DFT results

the (10-11) Be2 Mg1 N2 surface [P-3m1] (13.6 Å film) was studied in r2SCAN, where its electron affinity equals 0.94 eV.
Within r2SCAN+rVV10, the (0 1 0) Ba1 Br2 Hg1 O2 Pb1 surface [Cm] (8.2 Å film) is found to have an electron affinity of 2.23 eV.
Within HISS, an As substitutional on O (As_O) (next to 2 Ge and 1 Pd) in a sheet of Ge1 O6 Pd2 (1 in 30) (remark: doubtful) is found to have an electron affinity of 6.05 eV.
the (1 0 0) Pb3 S2 Se1 surface [Immm] (8.4 Å film) was studied in HSE06, where its electron affinity equals 3.11 eV.
An atomically thin sheet of B1 Bi1 Ca1 S4 [C2/m] (1 layer) was studied in HISS+SOC, where its electron affinity equals 3.79 eV.
the (1 1 0) Br5 In1 Tl4 surface [I4/m] (7.3 Å film) was studied in vdW-DF2, where its electron affinity equals 2.92 eV.
Within HSE06, the (11-20) Ir1 Rb1 Te2 surface [R-3m] (8.2 Å film) is found to have an electron affinity of 2.80 eV.
Within WC, the (11-20) ordered Cs1.5Rb0.5NaAs surface [P3m1] (13.5 Å film) is found to have an electron affinity of 1.54 eV.
Within optB88-vdW, the (1 0 0) Hg1 Sn1 Te4 Tl2 surface [I-42m] (16.8 Å film) is found to have an electron affinity of 4.67 eV.
Within r2SCAN+rVV10, a sheet of WMoS3Se [C2/m] (3 layers) (remark: doubtful) is found to have an electron affinity of 4.04 eV.
the (1 0 0) Cd1 Rb2 Sn1 Te4 surface [I-42m] (8.8 Å film) was studied in PBEsol, where its electron affinity equals 4.02 eV.
Within PBEsol+U, a (110)-oriented slab of Cl6 Cs2 Mn1 Tl1 (about 8 Å thick (on the ordered crystal's own axes)) is found to have an electron affinity of 5.61 eV.